* C3H5N9 (P-1), -1.5% biaxial strain parallel to (001): HSE06+D3 theoretical lowest direct band-gap energy E_dir 4.797 eV, E_strained − E_unstrained 0.928 meV per atom, mean in-plane stress (negative in compression) -0.832 GPa
* cinnabar (HgS) (P3221), at 1 GPa: HSE06+D3 theoretical lowest direct band-gap energy E_dir 2.351 eV, orientationally averaged effective hole mass (harmonic average) 1.042 m_0 [experimental value: HgS (P3121) at ambient pressure: band gap 2.0 eV (red form)]